Simulation summary

a-SiO2 with a low mass density, one Ar atom, at one supercell's bottleneck, ringed by 8 Si and 8 O atoms and centred 2.74 Å from the nearest atom of the empty host, with a closest Ar–O contact of 2.90 Å by r2SCAN on r2SCAN+rVV10 geometries (remark: not checked against measurements; the glass is a bond-switching model) -> activation energy for permeation, from the gas phase to the top of the easiest path through the glass 0.19 eV, energy barrier for diffusion along the easiest path through the glass (highest point minus lowest-energy site) 0.29 eV